DFT results

[DFT (PBEsol)] Zn2Mg2SeTe3 [R3m]: volume per atom = 28.8 Å³ per atom
[HSE12] rhombohedral Sn4CuPd2 [R-3m], +1.6% biaxial strain in the (10-10) plane: calculated electronic band gap = 0.00 eV